Computed values

Calculations on the Al2 Pb1 S3 (0001) surface (#162) with DFT-r2SCAN yield an ionisation energy of 4.4 eV.

Calculations on the (001) surface of CuCrO4 (P-1) with r2SCAN+U+rVV10 yield an ionisation energy of 8.0 eV.